DFT results

r2SCAN meta-GGA predicts that HgGeSe (P3m1) has a density of electronic states g(E) within roughly 0.2 eV on either side of the Fermi level of 0.213 states/eV per atom and an average band velocity magnitude at E<sub>F</sub> of 7.629 10⁵ m/s.
vdW-DF-C09 predicts that ZrAl<sub>2</sub>Si(100) (#139) (film 9.6 angstroms in thickness) (remark: doubtful: it includes the strain energy of another functional's geometry) has a surface energy per unit area of 1.91 J m-2.
r2SCAN meta-GGA gives As substituting for P in KGaPH (P3m1) (1 in 9) a computed maximum bandgap in the neighbourhood of the Fermi energy of 2.229 eV and a computed occupied-unoccupied gap of 2.229 eV.
DFT (PBEsol) gives MnRhCoZn (#216) a minimum optical phonon frequency ω<sub>min</sub> at the Γ point (imaginary modes negative) of 197.6 cm-1.
EAM (force field) predicts that Ag<sub>5</sub>Al<sub>4</sub>(100) (#139) (film 8.7 angstroms in thickness) has a surface energy per unit area of 1.13 J m-2.
PET-OMat-S (machine-learned potential) gives Zr<sub>2</sub>Pt<sub>2</sub>SiGe (#31) a polycrystalline transverse sound velocity of 2.750 km s⁻¹ and a Debye characteristic temperature from elastic data of 355.6 K.
Experimentally, CaTiO3 (orthorhombic, Pnma) has a band gap of 3.6 eV. HSE06 hybrid DFT gives CaTiO<sub>3</sub> (#148) a computed band gap of 5.48 eV.
rMS-RPBEl gives orthorhombic AgInSe<sub>2</sub>(100) (film 7.3 angstroms in thickness) a conduction band minimum below the vacuum level of 4.24 eV.